DFT results

PBEsol ΔSCF on HSE06+D3(BJ) geometries predicts that an Al atom (bonded to 6 O at 1.83 to 1.99 Å; 2.6 Å into the amorphous Al2O3 from the interface) in a stack of a-Al2O3 on SnO(001) (remark: atoms' shifts narrowly missed their lab check; one small model of the interface; the frozen core made Al's shifts 12% off in test molecules) has a core-level shift (CLS) of Al 2p from its mean binding energy at interior sites of the amorphous Al2O3 of -0.45 eV, an initial-state component of the aluminum 2p chemical shift from the mean peak position inside the amorphous Al2O3 of -0.27 eV and a screening contribution to the Al 2p binding energy shift relative to the average in the amorphous Al2O3 interior of -0.18 eV.
HSE06 ΔSCF predicts that an Al atom (bonded to 2 O at 1.78 to 1.87 Å and 2 N at 1.79 to 1.85 Å; 1.7 Å from the defect's centre; 0.7 Å into the amorphous Al2O3 from the interface at the N face (000-1) of Al0.25Ga0.75N) at an O vacancy (charge 0; 1.1 Å into the amorphous Al2O3 from the interface at the N face (000-1) of Al0.25Ga0.75N) in a stack of Al2O3/Al0.25Ga0.75N(0001) stack (remark: atoms' shifts narrowly missed their lab check; one small model of the interface; the glass has partly ordered; atoms move off their sites; the frozen core made Al's shifts 12% off in test molecules; includes this model's interface dipole) has an Al 2p core-level shift relative to the mean binding energy inside defect-free Al0.25Ga0.75N of 0.13 eV.